Calculated properties

HSE06 on r²SCAN geometries predicts that an O atom (bonded to 3 In and 1 Zn; 2.52 Å from the defect) at an O vacancy (charge +2; the missing O was bonded to 3 In and 1 Ga; nearest metals Ga at 2.2 Å, In at 2.3 Å, In at 2.4 Å, In at 2.5 Å and Zn at 3.2 Å) in In-Ga-Zn oxide (amorphous, 3:1:2 metal atomic ratio) (remark: such values missed their lab check; a learned potential made the glass) has a ¹⁷O quadrupolar coupling constant C_Q of 2.15 MHz.
rev-vdW-DF2 on r²SCAN+rVV10 geometries gives the reaction Si-O + HF → Si-F + H-O of one molecule with one Si-O bond in amorphous Zn2SiO4 (at one 1.6 Å bond picked for a low transition state, with the attacked Si bonded to 4 O, and the leaving O to 1 Si and 1 Zn at an angle of 109° to the bond) (remark: barely checked against measurements; a learned potential made the glass; other bonds change too; probably about 0.2 eV too low, to judge by coupled cluster on molecules; the search is unsure in glasses with a metal; a higher saddle may lie on the way) a TS energy (relative to the isolated molecule and bare glass) of -0.45 eV.
r²SCAN+rVV10 gives an adatom of Ge on free-standing puckered monolayer GeS (remark: not checked against measurements) a formation energy when neutral (from diamond-structure Ge) of 1.71 eV, a ΔE_f, neutral charge state, Ge-rich conditions of 1.71 eV and a ΔE_f, neutral charge state, S-rich conditions of 2.03 eV.
optB88-vdW//rev-vdW-DF2 predicts that the reaction CCH2CHC* + O* → CCHCHC* + OH* on Ir(211) (remark: the same calculation in rev-vdW-DF2 missed its lab check) has an energy barrier measured from the isolated adsorbed reactants of 1.33 eV.